First-principles data

Calculations on germanium-doped tetragonal-phase Hf0.5Zr0.5O2 (P42/nmc), doping level 6.25% of cation sites (clamped to the polar phase's (111) plane at +3% biaxial strain, in its own lowest orientation, one quasi-random Hf15Zr15Ge2O64 cell) with PBEsol (remark: not checked against measurements; the tetragonal cell is distorted, and is tetragonal only on average) yield a mean electronic dielectric constant of 5.23. With HSE06-D3(BJ)//r2SCAN+rVV10, we obtain for bis(ethylcyclopentadienyl)ruthenium adsorbed on a full inhibitor layer of (dimethylamino)dimethyl(octyl)silane (bound by SiMe2(nOct)(NMe2) + H* → SiC10H23* + C2H7N; 0.7 per nm²) on methylated amorphous SiO2 (a model of SiOCH), with 2.8 Si-CH3 and 1.4 OH per nm² (1.45 nm² cell) (remark: not checked against measurements; one patch of a glass that a learned potential made; the slab may have a lower form) a molecular adsorption energy, E(surface + molecule) − E(surface) − E(molecule) of -0.74 eV. With r2SCAN ΔSCF on r2SCAN+rVV10 geometries, we obtain for a C atom (in C8H13Pt; bonded to 3 H and C) of the adsorbed product of the step Pt(MeCp)Me3 → Pt(MeCp)Me2* + Me* on Ru(0001) with one hcp-bound O atom per four top-layer Ru atoms (2×2 periodicity) (coverage 0.99 per nm²) (remark: its lab check passed, but had no case like this; the product may have lower forms; the hole is probably overscreened in this small cell; a charge-transfer final state, so the main line may lie higher) a BE(C 1s) relative to the Fermi edge with single-line experimental calibration of 285.69 eV. Calculations on one Xe atom in porous organosilicate glass (SiCOH) with two methyl groups to three Si (modelled as Si27C18O45H54) (at one cell's lowest site, centred 3.34 Å from the nearest atom of the undisturbed glass, closest contact Xe to H 3.38 Å, at rest) with r2SCAN+rVV10 (remark: the glass is a bond-switching model) yield a highest harmonic eigenfrequency of the guest with the glass immobilised of 30 cm⁻¹, a rigid-host harmonic frequency ω of guest mode 2 (in descending order of frequency) of 20 cm⁻¹ and a 3rd highest harmonic eigenfrequency of the guest with the glass immobilised of 20 cm⁻¹. With PBEsol ΔSCF on r2SCAN+rVV10 geometries, we obtain for an F atom (in ClF, which has no bond to the surface; bonded to Cl; accepting an H bond from N) of reacted ClF3 (split into ClF2 (with no bond to the surface) and F (on N)) on (0001) face of beta-Si3N4 bearing 6.0 NH2 and 6.0 NH species per square nanometre (coverage 0.67 per nm²) (remark: its lab check passed, but had no case like this; other products may be lower; less sure, as electrons probably drifted into a level that the hole pulls down) a F 1s BE (vs. E_vac of the adsorbate-free surface, one-point calibration to experiment) of 688.50 eV. With optB88-vdW//rev-vdW-DF2, we obtain for SiClI2 adsorbed on the Si-terminated Mo3Si(110) surface (remark: the same calculation in rev-vdW-DF2 missed its lab check) a formation energy with HCl(g), SiH4(g), HI(g) and H2(g) as reference species of -4.36 eV. With LAK on r2SCAN geometries, we obtain for an O atom (bonded to 1 In and 2 Ga; 2.93 Å from the defect) at an O vacancy holding two H (charge +2; as one H on metal and a hydroxyl; the missing O was bonded to 2 In and 2 Zn; nearest metals In at 2.2 Å, In at 2.6 Å, Zn at 2.7 Å, Zn at 3.0 Å and In at 3.8 Å) in amorphous In-Ga-Zn-O (In:Ga:Zn = 2:1:2) (remark: such values missed their lab check; a learned potential made the glass; the structure isn't a minimum in HSE06) a ¹⁷O quadrupolar coupling constant C_Q of 2.89 MHz. With r2SCAN+rVV10//rev-vdW-DF2, we obtain for H2O* + F* → HF* + OH* on Co(0001) (remark: the same calculation in rev-vdW-DF2 missed its lab check) an activation barrier with respect to the separately adsorbed reactants of 0.41 eV. With r2SCAN+rVV10, we obtain for a C atom (in C6H15InN; bonded to 2 H, C and In) of reacted (3-dimethylaminopropyl)dimethylindium (split into C6H15InN (on O) and CH3 (on In)) on bare amorphous InGaZnO4 (coverage 0.86 per nm²) (remark: one small patch, and a learned potential made the glass; other products may be lower) a length of the C–H bond of 1.09 angstrom, an internuclear distance of the carbon-carbon bond of 1.53 angstrom, a length of the C–In bond of 2.18 angstrom and a Δz above the uppermost heavy atom of the adsorbate-free surface of 2.4 angstrom. With PBE0-D3(BJ)//ωB97X-D3(BJ), we obtain for gaseous CoO(OH)2 (name: dihydroxooxocobalt) (remark: not checked against measurements; the double hybrid and the other functionals disagree) a first vertical ionization energy of 10.44 eV. Calculations on O on Cl's site in free-standing monolayer BiOCl with rev-vdW-DF2 (remark: such values missed their lab check) yield an acceptor level (0/-) above E_v of 0.51 eV, an acceptor level (0/-) below E_c of 2.24 eV and a CTL (0/-1) w.r.t. vacuum of -7.15 eV. With harmonic transition-state theory on optB88-vdW//rev-vdW-DF2, we obtain for the surface reaction CH3CH(CH2)NC_ads → CH3C(CH2)NC_ads + H_ads on single-crystal Ni(111) (remark: the same calculation in rev-vdW-DF2 missed its lab check on barriers) a log10 k_f(200 °C) in s⁻¹ of 6.3, a log10 k_f(300 °C) in s⁻¹ of 7.3, a log10 k_f(400 °C) in s⁻¹ of 8.1 and a log10 of the backward rate constant in site⁻¹ s⁻¹ at 300 °C and unit coverages of 5.1. Calculations on CH3C-covered Al/Ir-terminated IrAl(110) (1.02 nm² cell) with rev-vdW-DF2 (remark: not checked against measurements) yield an adlayer formation energy per adsorbate at 1.0/nm², with gaseous CH4 and H2 as reference states of 1.66 eV, an adlayer formation energy per adsorbate at 2.0/nm², with gaseous CH4 and H2 as reference states of 1.74 eV, an adlayer formation energy per adsorbate at 2.9/nm², with gaseous CH4 and H2 as reference states of 1.84 eV, an adlayer formation energy per adsorbate at 4.9/nm², with gaseous CH4 and H2 as reference states of 2.07 eV, an adlayer formation energy per adsorbate at 5.9/nm², with gaseous CH4 and H2 as reference states of 2.15 eV and an adlayer formation energy per adsorbate at 7.8/nm², with gaseous CH4 and H2 as reference states of 2.25 eV. Calculations on Cl adatom on OH/H-terminated AlN(10-10) (one OH per top Al, one H per top N) (coverage 1.08 per nm²) with r2SCAN+rVV10 (remark: the surface is metastable, as it has a lower form) yield an adsorption-induced deformation energy of the surface of 0.17 eV, an interaction energy of the strained adsorbate and surface in the distortion/interaction analysis of -1.02 eV, a dispersion component of the adsorption energy from the nonlocal correlation functional of -0.13 eV, a ΔZPVE upon adsorption of 0.02 eV and an ω_max of the adsorbate (harmonic) of 172 cm⁻¹. Calculations on a surface O atom (bonded to H and Si, and to Hf of the adsorbate; donating an H bond to O; level with the adsorbate-free surface's top heavy atom; one of 3 alike) beside intact adsorbed HfI4 on OH-terminated 4H-SiC(0001) (one OH per surface Si atom) (coverage 1.02 per nm²) with r2SCAN on r2SCAN+rVV10 geometries (remark: an idealized termination) yield a Bader charge on O in the ground state of -1.48 e, a net Bader charge of the core-ionized oxygen atom, core-hole charge included of -0.92 e and a range (max − min) of O 1s shifts over like atoms in the initial-state approximation of 0.16 eV. Calculations on the band of the skeletal bend at CH bonded to two C (mixed with the skeletal bend at C bonded to three C; one mode per cell) at the reacting site after the step O-H* + Hf(MeCp)2Me(OMe) → O-Hf(MeCp)2(OMe)* + CH4 on hydroxylated α-Al2O3(0001), with 15.3 bridging OH per nm² (1.4 nm² cell) with r2SCAN+rVV10 (remark: not checked against measurements; the product may have lower forms) yield an IR intensity per cell with the field normal to the surface of 2.4 km/mol. With HSE06, we obtain for migration of the chlorine interstitial in cubic yttrium oxide (space group Ia-3, #206) (path: the lowest for long-range travel, charge -1) (remark: a rival form or path lies close; not checked against measurements) a migration volume ΔV_m = ∂E_m/∂P of 2.2 Å³, a minimum ∂E_m/∂ε_biax over orientations, (001) plane, tensile strain positive of -63 meV/%, a highest slope of migration energy vs. tensile biaxial strain in the (001) plane among hop orientations of 54 meV/%, a min. dE_m/dε over orientations (uniaxial stress ∥ [110], tensile ε > 0) of -57 meV/% and a (∂E_m/∂ε)_max over orientations, uniaxial stress along [110], tension positive of 46 meV/%. Calculations on an In atom (bonded to 4 O; 3.77 Å from the defect) at an O vacancy holding one H (charge +1; as H on metal; the missing O was bonded to 3 In; nearest metals In at 2.2 Å, In at 2.2 Å, In at 2.3 Å, In at 3.8 Å and In at 3.8 Å) in glassy In2O3 with LAK on r2SCAN geometries (remark: such values missed their lab check, which had only other elements; a learned potential made the glass) yield a ¹¹⁵In NQCC (C_Q) of -239 MHz. With HSE06 on r2SCAN geometries, we obtain for Si3Ge:Sb (P-4m2, [Sb] = 7.5×10²⁰ cm⁻³, 2.08% of Si sites) (ordered alloy, periodic array of neutral dopants, site beside 2 Si and 2 Ge, at the undoped r2SCAN lattice, site symmetry mm2, no spin-orbit coupling) (remark: not checked against measurements; another form is close in energy, and other methods may prefer it) a free electrons per dopant of 1. Calculations on BH3(a) → BH2(a) + H(a) on the Mo(110) surface with a preadsorbed oxygen density of 10.7 atoms/nm² (1.12 nm² cell) with rev-vdW-DF2 (remark: this method missed its lab check on clean surfaces' barriers; the layer rearranges into a higher form than its reference, and a lower one may exist; the layer rearranges into a lower form than its reference; the layer has a lower arrangement that the search missed; the barrier may be far too high, as the path may not begin at the reactant's lowest pose; the barrier may be too low, as DFT didn't follow the whole path) yield a reverse barrier height, E_b,rev, from products at infinite separation on the surface of 1.11 eV. Calculations on the gas-phase reaction Zn(tBu)2 → Zn(tBu) + tBu with r2SCAN-D4//PBE0-D3(BJ) (remark: the same calculation in ωB97M-V missed its lab check) yield a DH_298 (bond dissociation enthalpy) of 202.4 kJ/mol. With r2SCAN-D4/SMD//B3LYP-D4 with 12 explicit outer waters, we obtain for the aqueous-phase deprotonation step [RuO(O2)(OH)2(H2O)] → [RuO(O2)(OH)3]⁻ + H⁺ (ligand, in any protonation state: peroxide) (remark: the same calculation in ωB97M-V/SMD missed its lab check; the method's mean absolute error on like measurements is 2.6 log units; a ligand is largely a radical, so the oxidation state is only formal) a negative base-10 logarithm of the acid dissociation constant at 25 °C of 7.6. With one-shot HSE06 on r2SCAN+rVV10 orbitals and geometries, we obtain for a free-standing (110) film of 2 cation layers cut from tetragonal (P42/nmc) HfO2 (indexed on a 3.6 × 3.6 × 5.2 Å cell, with 2 H2O taken up on each face per 26 Å² cell) (remark: not checked against measurements; sensitive to the arrangement of H; the k-mesh can miss a band edge) a VBM depth below the mean vacuum level of the two faces of 6.31 eV, an electron affinity E_vac − E_C (avg. of both sides) of 0.72 eV and a computed VBM–CBM gap (counting any surface states) of 5.59 eV. Calculations on the reaction GeH3* → GeH* + H2(g) (elimination from an adsorbed fragment; the group's H leaves with one of its own H atoms) at two bonded surface atoms (Ge-GeH3 and Ge-H) on Si(110) with H termination away from the reaction site (1.25 nm² cell) with rev-vdW-DF2//r2SCAN+rVV10 (remark: not checked against measurements; the surface rearranged as it relaxed) yield a ΔE_rxn (separated products) of 1.22 eV, a pre-desorption reaction energy (to adsorbed products) of 1.18 eV and a product desorption energy of 0.04 eV. Calculations on a shorted ferroelectric capacitor whose RuO2(101) electrodes meet the P4mm PbZr0.5Ti0.5O3(001) film with their O planes (11 cation planes thick, ending in PbO, ordered alloy, rutile RuO2 strained to fit the film, single domain) with r2SCAN+rVV10 (remark: the same calculation in HSE06 missed its lab check; the electrode is strained by up to 5.5%; an interface reacted) yield an electron Schottky barrier height with polarization pointing away from the interface of 1.91 eV, a Φ_n (P pointing toward the interface) of 1.04 eV, a p-type SBH (polarization away from the interface) of 0.91 eV and a hole SBH at the interface on the head side of the polarization vector of 1.77 eV. Calculations on an unsupported (111) nanosheet comprising 2 cationic layers of m-Hf0.5Zr0.5O2 (P21/c) (Hf and Zr in alternate planes, with 4 H2O taken up on each face per 49 Å² cell) with LDA on r2SCAN+rVV10 geometries (remark: not checked against measurements) yield an E_rel w.r.t. monoclinic P21/c bulk and H2O(g) at 0 K of -404.7 meV per cation. With LAK on r2SCAN geometries, we obtain for SiGe:B (F-43m, [B] = 1.5×10²¹ cm⁻³, 6.25% of the Ge sublattice) (ordered alloy, periodic array of neutral dopants, at the undoped r2SCAN lattice, no spin-orbit coupling) (remark: not checked against measurements) a L-valley energy relative to the conduction band minimum in the undoped host of 0.450 eV and a change in L-valley energy upon doping, measured from the conduction band edge of -0.021 eV. With r2SCAN on r2SCAN+rVV10 geometries, we obtain for a C atom (bonded to 2 H, N and C; one of 8 alike) of gaseous tetrakis(diethylamido)titanium (Ti(NEt2)4) (isolated molecule) a Bader charge on C in the ground state of 0.42 e, a net Bader charge of the core-ionized carbon atom, core-hole charge included of -0.73 e and a range (max − min) of C 1s shifts over like atoms in the initial-state approximation of 0.27 eV. Calculations on the adsorbate cyclo[CH2CH2CH2CH2CH] on a HfN(100) slab with Hf and N both in the terminating layer with RPBE//rev-vdW-DF2 (remark: the same calculation in rev-vdW-DF2 missed its lab check; the program warned about an electronic state) yield a formation energy with CH4(g) and H2(g) as reference states of 4.58 eV. With r2SCAN ΔSCF on r2SCAN+rVV10 geometries, we obtain for a C atom (in C8H22MoN4; bonded to 2 H and N, and to W of the surface) of reacted Mo(NMe2)4 (split into C8H22MoN4 (on W) and 2 × H (on W)) on pristine W(110) (coverage 0.88 per nm²) (remark: not checked against measurements; other products may be lower) a core-level C 1s binding-energy shift (relative to C bonded to 3 H and N in gaseous Mo(NMe2)4, after adding the adsorbate-free surface's work function) of -1.94 eV, an initial-state part of the C 1s shift (relative to C bonded to 3 H and N in gaseous Mo(NMe2)4, after adding the adsorbate-free surface's work function) of 0.95 eV and a final-state (screening) part of the C 1s shift (relative to C bonded to 3 H and N in gaseous Mo(NMe2)4, after adding the adsorbate-free surface's work function) of -2.89 eV. With transition-state theory with Eckart tunneling on ωB97M-V//ωB97X-D3(BJ) (ωB97X-V for some structures), we obtain for the gas-phase oxidative addition W(CO)5 + Si2H6 → W(SiH3)2(CO)5 (remark: this method missed its lab check on rates; overstated, as the saddle lies below the reactants; may be far slower at low pressure) a log10(k_∞/k_coll) at 100 °C of -2.0, a log10(k_∞/k_coll) at 200 °C of -2.6, a log10(k_∞/k_coll) at 300 °C of -3.0 and a log10(k_∞/k_coll) at 400 °C of -3.2. Calculations on an O atom (bonded to 3 In; to 4 In without the defect; 3.26 Å from the defect) at an O vacancy holding one H (charge -1; as H on metal; the missing O was bonded to 3 In; nearest metals In at 1.9 Å, In at 2.0 Å, In at 2.4 Å, In at 2.7 Å and Zn at 4.0 Å) in a-InZnO (In:Zn = 5:1) with LAK on r2SCAN geometries (remark: such values missed their lab check; a learned potential made the glass; the structure isn't a minimum in HSE06; it may ionize in a larger cell; metals trap two of the electrons, and in HSE06 such forms are almost never as stable as charge +1; the sign means little, as η is near 1) yield a ¹⁷O quadrupolar coupling constant C_Q of -4.31 MHz.